compound & symmetry & method & calculated band gap [eV] \\
\hline
CI5NS2 & P-1 & rev-vdW-DF2 & 1.03 \\